{"compound": "AuHfNi2Zn3Zr2", "space_group": "Amm2, #38", "method": "DFT-r2SCAN", "calculated band gap [eV]": 0.00}
{"compound": "AlCdGaSSe3", "space_group": "P1, #1", "method": "DFT-HSE06", "calculated band gap [eV]": 3.03}
{"compound": "ClFeO3Sr2", "space_group": "P4/nmm, #129", "method": "DFT-HSE06", "calculated band gap [eV]": 3.89}
{"compound": "Cu4LaZn8", "space_group": "I4/mmm, #139", "method": "DFT-r2SCAN", "calculated band gap [eV]": 0.00}
{"compound": "Ba2DyWO6", "space_group": "C2/m", "method": "DFT-HSE06", "remark": "4f levels left out", "calculated band gap [eV]": 0.88}
{"compound": "BiCu2F6", "space_group": "C2/m", "method": "DFT-HSE06", "calculated band gap [eV]": 0.00}
{"compound": "Re3Si5Y2", "space_group": "P4/mnc, #128", "method": "DFT-r2SCAN", "calculated band gap [eV]": 0.00, "experiment": "band gap 0 eV (Fe3Sc2Si5 type, a metal, no gap)"}
{"compound": "CaCuGdSe2Te", "space_group": "Cmcm, #63", "method": "DFT-HSE06", "calculated band gap [eV]": 1.43}
{"compound": "Ba3O5Si", "space_group": "P-43m, #215", "method": "GW (G0W0 from r²SCAN)", "calculated band gap [eV]": 4.95}
{"compound": "F6SnTi", "space_group": "C2/c, #15", "method": "DFT-HSE06", "calculated band gap [eV]": 4.09}
{"compound": "Pa(SO4)3", "space_group": "P63/m", "method": "DFT-HSE06", "calculated band gap [eV]": 0.00}
{"compound": "NiRh2Te4", "space_group": "Fd-3m, #227", "method": "DFT-HSE06", "calculated band gap [eV]": 0.00}